## SiO2 (silicon(IV) oxide) (P3121), α-quartz structure, in biaxial tension in (10-10), equal strains in the plane, free along its normal
DFT (r2SCAN) results
M_biaxial (small-strain limit): 101 GPa

## dissociative attachment process e + TaO2I → I + TaO2⁻ in the gas phase
PBE0-D3(BJ)//ωB97X-D3(BJ) results
remark: not checked against measurements
thermochemical threshold Eth(0 K): 1.11 eV

## bare W(110) surface, reaction Zr(NMe2)4 → Zr(NMe2)3* + NMe2* (Zr(NMe2)4 = tetrakis(dimethylamido)zirconium) at a full inhibitor layer of butanethiol (bound by BuSH → C4H9* + S* + ½ H2; 2.7 per nm²), 1.48 nm² cell
r2SCAN+rVV10 results
remark: not checked against measurements; the inhibitors move aside, over an unknown barrier
energy of the adsorbed products relative to the separated reactants: -0.41 eV

## pristine Ag(111), ordered monolayer of the phosphonic acid C18H39O3P (R-PO(OH)2 → RPO3H* + ½ H2, R = octadecyl)
r2SCAN+rVV10 on rev-vdW-DF2 geometries results
remark: not checked against measurements; a small difference, which magnifies errors
differential reaction energy per molecule from 3.47 to 3.97 molecules/nm² (negative = favorable): -3.4 eV
differential reaction energy per molecule from 3.97 to 4.63 molecules/nm² (negative = favorable): -2.6 eV